DFT results

Task: estimate the r²SCAN+rVV10//rev-vdW-DF2 result for the reaction SiCl2F2* → SiCl2F* + F* on Si-terminated C54-TiSi2(111) (remark: not checked against measurements).
Answer: reaction energy (each species adsorbed separately) -0.12 eV

Task: estimate the r²SCAN ΔSCF result for an O atom (neighbours In at 2.04 Å (which has 5 O), In at 2.08 Å (5 O), In at 2.22 Å (5 O); 2.71 Å from the defect) at interstitial H (charge -1; as H on metal; nearest metals In at 1.8 Å, In at 1.8 Å, In at 3.2 Å, In at 3.3 Å and In at 3.5 Å) in amorphous InGaZnO_x (In/Ga/Zn molar ratio 10/1/1) (remark: not checked against measurements; a learned potential made the glass; usually not the lowest form at this charge; includes a lasting rearrangement of the glass; without the cell's charged background, about 0.2 eV higher per unit of positive charge).
Answer: core-level O 1s binding-energy shift (relative to its element's mean in the defect-free film) -0.19 eV

Task: estimate the LC-ωPBE-D3(BJ)/SMD//B3LYP-D4 result for hydrolytic Si–N scission mediated by aqueous H3PO4 in a Si(NH2)F2-N(SiH3)2 cluster representing silicon nitride (extra explicit waters: 3, etchant: 1 M, mechanism: associative, path: alternative to the lowest found) (remark: this method missed its lab check; ωB97M-V's Si-N barriers are far below those from measured etch rates).
Answer: Gibbs energy barrier at 25 °C (largest rise from the reactants or any minimum reached first) 71.3 kJ/mol

Q: What does r²SCAN molecular dynamics give for the recoil ejection of OH from the surface of amorphous SiO2 with a free OH surface concentration of 1.4 × 10¹⁴ cm⁻² (one run with OH recoiling as a unit at an initial 8.042 eV along the outward normal, bound to the surface by 1 O–Si bond, its O starting 0.11 Å below the uppermost atom, 1.45 nm² supercell at 0 K) (remark: a learned potential made the glass)?
A: The largest displacement in the slab (as the OH comes clear) is 1.04 Å.